Within PET-MAD-S 1.6 (machine-learned potential), RbSr₂Ca₃ (space group P4/mmm, No. 123) is found to have an atomic volume of 53 Å3/atom.

Ba₂CaB₂SeS₅ (space group Cm, No. 8) was studied in SevenNet-l3i5+D3(BJ) (machine-learned potential), where its atomic volume equals 24 Å3/atom.